Simulation summary

Task: estimate the PBEsol result for In4Si3GeO14 (P1, #1) (remark: doubtful: the cell isn't fully relaxed).
Answer: one-third of the trace of the high-frequency dielectric tensor 3.654 and direction-averaged n(0) 1.911

Q: What does PBEsol give for Cs2OsO2F4 (C2/m, #12) (+2.4% [001] uniaxial strain, lateral dimensions fixed) (remark: doubtful)?
A: The one-third of the trace of the high-frequency dielectric tensor is 2.713 and the direction-averaged n(0) is 1.647.

Task: estimate the PBEsol result for CaCd2Zn2S5 (R3m) (remark: doubtful).
Answer: one-third of the trace of the high-frequency dielectric tensor 5.771 and direction-averaged n(0) 2.402

Task: estimate the PBEsol result for Ge4S7O (P1, #1).
Answer: one-third of the trace of the high-frequency dielectric tensor 6.130 and direction-averaged n(0) 2.476

Q: What does r²SCAN give for Ga3BP3As (Amm2, #38) (remark: doubtful)?
A: The one-third of the trace of the high-frequency dielectric tensor is 10.13 and the direction-averaged n(0) is 3.183.

Q: What does r²SCAN give for CaPdH4 (Immm, #71)?
A: The one-third of the trace of the high-frequency dielectric tensor is 5.845 and the direction-averaged n(0) is 2.418.

Q: What does r²SCAN+D3(BJ) give for RbAlTe2 (C2/c)?
A: The one-third of the trace of the high-frequency dielectric tensor is 4.625 and the direction-averaged n(0) is 2.151.

Q: What does r²SCAN give for Mg2BeHgZn2S6 (C2)?
A: The one-third of the trace of the high-frequency dielectric tensor is 5.181 and the direction-averaged n(0) is 2.276.

Q: What does PBEsol give for Zn3TeO2 (Cmc21, #36) (remark: doubtful)?
A: The one-third of the trace of the high-frequency dielectric tensor is 8.028, the directionally averaged lattice thermal conductivity κ_L at room temperature is 4.361 W m⁻¹ K⁻¹, the average κ_L at room temperature (isotopically pure) is 4.450 W m⁻¹ K⁻¹ and the direction-averaged n(0) is 2.833.

Task: estimate the r²SCAN result for tetragonal SrSnO3.
Answer: one-third of the trace of the high-frequency dielectric tensor 3.958, direction-averaged n(0) 1.990 and optical anisotropy Δn (n_e − n_o) 0.017

Task: estimate the PBEsol result for Hf2ZrS6 (Cm, #8) (+2% [100] uniaxial strain, lateral dimensions fixed) (remark: doubtful).
Answer: one-third of the trace of the high-frequency dielectric tensor 10.76 and direction-averaged n(0) 3.280

Q: What does r²SCAN+D3(BJ)-ATM give for ZnCdSn3O8 (Cm, #8) (uniaxial [010] strain of +0.5%)?
A: The one-third of the trace of the high-frequency dielectric tensor is 3.959 and the direction-averaged n(0) is 1.990.